[B3PW91] monoclinic Zn2Ti3O8 (C2/m): computed largest gap near EF = 4.195 eV, computed HOMO-LUMO gap = 4.195 eV